formula & symmetry & case & functional & substitution energy [eV] \\
\hline
La$_3$YPt$_8$ & Cm, no. 8 & Hf-on-La substitution (HfLa) (next to 4 La and 12 Pt), on 1 of 9 sublattice sites & GGA-PBEsol & 1.44 \\